First-principles data

compound & theory & remark & result \\
\hline
NbTe$_{2}$/SiGe (110) Schottky contact & r2SCAN with HSE06 band edges & this method failed its lab check & electron barrier 0.65 eV; hole barrier 0.38 eV \\
AuAl2 on ZnTe(001) & r2SCAN with HSE06 band edges & this method failed a lab check: a barrier's change between two contacts on one III–V crystal; this method failed a lab check: a barrier's change between two nitrides or other such compounds on Si or Ge & electron barrier 1.17 eV; hole barrier 0.79 eV \\
ZrGe2 on diamond(110) & r2SCAN & - & interface energy 3.50 J/m² \\
orthorhombic ScGe (111)/hexagonal TiSe (10-10) & r2SCAN+rVV10 & - & work of separation 1.23 J/m²; shortest distance across 2.49 Å; contact potential 0.21 eV \\
cubic GaAs (100)/tetragonal ZnSnAs$_{2}$ (100) junction, fit 3 & r2SCAN+rVV10 & not checked against measurements & valence offset (film less substrate) -0.23 eV; conduction offset (film less substrate) 0.42 eV \\
hexagonal Sr (10-10)/cubic RbBr (100) & r2SCAN+rVV10 & this method failed a lab check: work of separation & work of separation 0.24 J/m² \\
Al$_{0.6875}$Ga$_{0.3125}$As$_{0.75}$Sb$_{0.25}$/Al$_{0.9375}$Ga$_{0.0625}$As$_{0.75}$Sb$_{0.25}$ heterojunction, coherently strained to (001)-oriented GaAs & HSE06 with spin–orbit coupling & - & electron barrier from the first layer into the second -0.134 eV; hole barrier from the first layer into the second 0.115 eV; calculated first layer's gap 1.427 eV; calculated second layer's gap 1.408 eV \\
monoclinic SrBi$_{2}$O$_{4}$ (100)/cubic MgS (100) junction & r2SCAN+rVV10 with HSE06 band edges & - & valence offset (film less substrate) -0.62 eV; conduction offset (film less substrate) -0.93 eV \\
amorphous Ti$_{0.9}$Si$_{0.1}$O$_{2}$/3C-SiC gate stack & dielectric-dependent PBE0 & a learned potential made the glass; this method failed its lab check & calculated insulator gap 5.001 eV \\
cubic antiperovskite Sr$_{3}$BiN (100)/orthorhombic MgTi$_{2}$O$_{5}$ (110) junction & r2SCAN+rVV10 with HSE06 band edges & - & valence offset (film less substrate) 4.07 eV; conduction offset (film less substrate) 0.35 eV \\
amorphous SiO$_{2}$/largely crystalline HfO$_{2}$ with a mixed oxide layer of 50% Ta and 50% V & r2SCAN with HSE06's opening & a learned potential made the glass & calculated slab gap 3.276 eV \\
TiB/InAs (001) Schottky contact & r2SCAN & - & interface energy 0.73 J/m² \\